| crystal | symmetry | case | method | remark | E_f [eV] |
|---|---|---|---|---|---|
| Ge11SiC4 | Pm | neutral Ge vacancy (site 7 of 11), 48-atom cell, from the pure elements | AM05 | doubtful: it includes the strain energy of another functional's geometry | -0.1 |